DFT results

Formula; Case; Functional; Remark; Change in adsorbate binding energy from the clean surface (positive = weakened, negative = strengthened) [eV]
NH₂NH adsorbed on Mo(110) with a precoverage of 1.7 (CH₃)₃CN nm⁻²; 1.75 nm² cell; optB88-vdW//rev-vdW-DF2; "the same calculation in rev-vdW-DF2 missed its lab check on clean surfaces; the clean surface's cell may differ in width"; 0.04
RuCp2 adsorbed on Ru(10-15) precovered with 1.8 (Cp) per nm²; 1.69 nm² cell; RPBE//rev-vdW-DF2; "the same calculation in rev-vdW-DF2 missed its lab check on clean surfaces; an adsorbed state may be short-lived; it binds differently on the clean surface"; 1.38
O₂ adsorbed on Rh(111) with an O precoverage of 11.9 nm⁻²; 1.01 nm² cell; r2SCAN+rVV10//rev-vdW-DF2; "the same calculation in rev-vdW-DF2 missed its lab check on clean surfaces; an adsorbed state may be short-lived; the slab's lower magnetic state isn't used"; 1.27